Simulation summary

| formula | space group | case | functional | remark | isotropic ²⁹Si hyperfine parameter A_iso [MHz] | A_dip(²⁹Si) (A∥ = A_iso + 2A_dip) [MHz] |
|---|---|---|---|---|---|---|
| diamond cubic silicon | - | Yᵢ center, charge +1, spin 1, about C3v symmetry, nucleus: Si with 4 Si at 2.35 to 2.36 Å, 5.97 Å from the atom with the most spin, mean of 6 alike | r²SCAN on HSE06 geometries | the ground state is unsure; the isotropic part lacks core polarization | -6.31 | -0.35 |
| low quartz (silica) | - | Cr(Si) center, charge -1, spin 3/2, about C2 symmetry, nucleus: Si with 4 O at 1.57 to 1.63 Å, 3.2 Å from the atom with the most spin, mean of 2 alike | r²SCAN on HSE06 geometries | the isotropic part lacks core polarization | -10.4 | -0.77 |
| 4H-SiC | P63mc | Al on Si's site next to interstitial H, 4H polytype, charge -1, spin 1/2, on the quasi-cubic site of Si, about Cs symmetry, nucleus: Si with 4 C at 1.85 to 1.90 Å, 3.89 Å from the atom with the most spin, mean of 2 alike | r²SCAN on HSE06 geometries | this charge is never the stable one; the isotropic part lacks core polarization | -44.2 | -4.64 |
| beta-Si3N4 | P63/m | interstitial O, charge -1, spin 1/2, about Cs symmetry, nucleus: Si with 4 N at 1.72 to 1.74 Å, 2.82 Å from the atom with the most spin, mean of 2 alike | PBEsol on HSE06 geometries | this charge is never the stable one; the isotropic part lacks core polarization | 2.45 | -0.89 |